Calculated properties

Crystal; System; Functional; Remark; ²H QCC (C_Q) [MHz]; Asymmetry ηQ of the quadrupole coupling tensor
glassy InGaZnO4; "H atom (of a hydroxyl; nearest O at 0.985 and 1.75 Å; its O has In at 2.13 Å (which has 5 O), In at 2.17 Å (6 O)) at an O vacancy holding two H (charge 0; as one H on metal and a hydroxyl; the missing O was bonded to 3 In; nearest metals In at 2.0 Å, In at 2.1 Å, In at 2.3 Å, Zn at 3.0 Å and Zn at 3.2 Å)"; r²SCAN; "such values missed their lab check, which had only other elements; a learned potential made the glass; it may ionize in a larger cell; includes a lasting rearrangement of the glass"; 0.228; 0.03